Calculated properties

With HSE06, we obtain for Zr on Al's site next to a vacancy of Al in wurtzite AlN in P63mc (charge -1, spin 1/2, about C1 symmetry, nucleus: Al with 4 N at 1.87 to 1.90 Å, 1.87 Å from the atom with the most spin) (remark: the isotropic part lacks core polarization) a smallest-magnitude principal component of A(²⁷Al) of -27.4 MHz, a principal ²⁷Al hyperfine coupling of second-largest magnitude of -30.4 MHz and a largest-magnitude principal component of A(²⁷Al) of -30.9 MHz.
Calculations on an O atom (bonded to 3 In and 1 Ga; 2.76 Å from the defect) at an O vacancy (charge 0; the missing O was bonded to 3 In; nearest metals In at 1.6 Å, In at 1.9 Å, In at 2.3 Å, In at 3.3 Å and In at 3.5 Å) in amorphous In-Ga oxide (In:Ga = 2:1) with r2SCAN (remark: such values missed their lab check; a learned potential made the glass) yield a C_Q (e²qQ/h) of ¹⁷O of -2.38 MHz and a quadrupolar asymmetry parameter ηQ of 0.30.
With r2SCAN, we obtain for an O atom (bonded to 2 Ga and 1 Zn; 3.86 Å from the defect) at interstitial H (charge -1; as H on metal; nearest metals Zn at 1.7 Å, Ga at 1.7 Å, Ga at 2.8 Å, Ga at 3.0 Å and Ga at 3.4 Å) in amorphous Ga-Zn oxide (Ga:Zn = 2:1) (remark: such values missed their lab check; a learned potential made the glass; usually not the lowest form at this charge) a C_Q (e²qQ/h) of ¹⁷O of 6.59 MHz and a quadrupolar asymmetry parameter ηQ of 0.29.
With optB88-vdW//rev-vdW-DF2, we obtain for CH_ad on the Si termination of tetragonal WSi2(112) already bearing O adatoms at an areal density of 12.1 nm⁻² (supercell area of 1.24 nm²) (remark: the same calculation in rev-vdW-DF2 missed its lab check on clean surfaces; the surface itself rearranges; the layer rearranges into a higher form than its reference, and a lower one may exist; may include a further rebuilding of the surface) a formation energy (reference species: CH4(g), H2(g)) of 1.49 eV and a shift in adsorption energy vs. the clean surface (positive if weaker) of 0.73 eV.
Calculations on a freestanding (111)-oriented film of R3-phase HfO2 (5 cation layers thick) (indexed on a 5.1 × 5.1 × 5.1 Å cell, with 2 × (O replaced by NH) on each face per 44 Å² cell, faces named by its polarization as cut) with r2SCAN+rVV10 (remark: not checked against measurements; the film left that phase as it relaxed, and what it became depends on the search; sensitive to the arrangement of H; the k-mesh can miss a band edge) yield an ionisation energy of the positively polarised face of 5.57 eV, an IP (P⁻ surface) of 5.58 eV, an EA (positive polar face) of 1.53 eV, an electron affinity of the negative polar surface of 1.53 eV and a calculated band gap Eg (counting any surface states) of 4.04 eV.
Calculations on interstitial K in 2H-MoSe2 in P63/mmc with r2SCAN+rVV10 yield a dNN(K–Se) at q = +1 of 2.75 Å.
With CCSD(T)//ωB97X-D3(BJ), we obtain for the gas-phase dissociation BMe3(PMe3) → BMe3 + PMe3 (remark: not checked against measurements) a D_0 of 0.74 eV.
Calculations on titanium disilicide in No. 180 (C40, [01-10](0001) shear, all other σij = 0) with RPBE (remark: not checked against measurements) yield an engineering shear strain at peak shear stress of 24 %.
Calculations on the Ge_Al–C_O center in alpha-aluminum oxide (most favourable atomic arrangement for each defect charge) with r2SCAN (remark: not checked against measurements) yield a lowest principal elastic dipole moment at charge -1 and EF = Ev (positive sign: defect expands the lattice) of 7.2 eV, a middle principal elastic dipole moment at charge -1, Fermi level at VBM (sign convention: positive expands the crystal) of 17.0 eV and a maximum eigenvalue of the elastic dipole tensor Pij for q = -1 and EF = E_VBM (positive = expansive) of 20.2 eV.
With r2SCAN+rVV10, we obtain for initially bare In0.5Ga0.5As(110), after adsorbing 2.7 Cl per nm² (1.46 nm² cell) (remark: a rebuilt layer, which a real surface needn't reach; the alloy is an ordered stand-in) a mean QTAIM charge of added Cl bound to 1 Ga and 1 In of -0.62 e, a mean chlorine–indium bond length for newly added chlorine bonded to 1 gallium and 1 indium of 2.561 Å and a Cl–Ga bond length averaged over added Cl with 1 Ga and 1 In neighbours of 2.356 Å.
With r2SCAN+rVV10, we obtain for an isolated slab with 2 metal-atom layers built from bulk ferroelectric Pca21 ZrO2 in the (001) orientation (bulk polarization along c, 1×2 supercell, transfer of 1 O²⁻ per 53 Å² cell to the positive termination from the negative one, polarity assigned as cleaved) (remark: not checked against measurements; the film left that phase as it relaxed, and what it became depends on the search) an average bond length of 4-fold coordinated O at the positive polar surface of 2.22 Å and an average q_Bader of O bound to 4 cations (P+ face) of -1.38 e.
With optB88-vdW//rev-vdW-DF2, we obtain for MoCl4* → MoCl3* + Cl* on H-precovered, Si-terminated tetragonal MoSi2(112) (7.3 H/nm²) (supercell area of 1.24 nm²) (remark: the same calculation in rev-vdW-DF2 missed its lab check on clean surfaces' barriers; the layer rearranges into a higher form than its reference, and a lower one may exist) a transition-state energy relative to the adsorbed reactant of 0.16 eV, a TS energy vs. gas-phase reactant of -1.85 eV and a ΔETS relative to the clean surface (gas-phase reference for both) of 0.79 eV.